First-principles data

Q: What does DFT (PBEsol) give for Pca2₁ Hf₀.₅Zr₀.₅O₂ with 12.5% Bi on cation sites, compensated by vacancies on 3.12% of O sites (zero external stress, single Hf₁₄Zr₁₄Bi₄O₆₂ SQS cell, concerted ferroelectric switching by O migration across the cation layers via Pbcm) (remark: not checked against measurements)?
A: The polarization switching barrier is 158.4 meV per formula unit, the ΔE between final and initial polarization states, E_final − E_initial, with dopants kept on their original sites is 28.3 meV per formula unit and the switched charge density along c divided by two (Ps) is 70.4 μC cm⁻².

Task: estimate the DD-r2SCAN result for a vacancy–Si defect pair (V_O–Si_Ga) in monoclinic indium gallium zinc oxide (InGaZnO₄) [#10] (no cation disorder, O site with first shell of 1 Ga + 3 In at mean distance 2.15 Å, net spin moment 0 μB in charge state +3 and 1 μB in charge state +2) (remark: one charge is never the lowest (negative U); the pair isn't bound at some charges; from an extrapolated curve; such values missed their lab check).
Answer: E_rel (q = +2, from the q = +3 geometry) 0.85 eV and Huang–Rhys factor in charge state +2, starting from the geometry of charge state +3 33

Task: estimate the r2SCAN + one-dimensional multiphonon theory with HSE06 coupling result for a Pd-for-Al substitution in alpha-Al₂O₃ (total spin moment of 1 μB in the 0 charge state and 2 μB in the -1 charge state) (remark: the carrier changes its orbital on the way; from an extrapolated curve; other routes probably dominate; such values missed their lab check badly, and real capture can be far faster).
Answer: σp (direct multiphonon, 300 K, q = -1) 6.8e-20 cm²

Task: estimate the LC-ωPBE result for a C dangling bond (backed by three Si) near the interface of SiO2 on the polar faces of 4H-SiC (0.8 Å into the 4H-SiC from interface 2, the C face, (000-1), of 4H-SiC against SiO2, total charge 0, reaction: C• + HF → C-F + H) (remark: one path at one site in one model; not checked against measurements).
Answer: relative energy of the initial state (zero: separated neutral dangling bond and HF gas molecule) -0.13 eV, apparent reaction barrier measured from the isolated neutral dangling bond and gaseous HF 3.46 eV, formation energy of the final state from the neutral dangling bond and gas-phase HF 2.37 eV and reaction energy from isolated reactants to isolated products 2.32 eV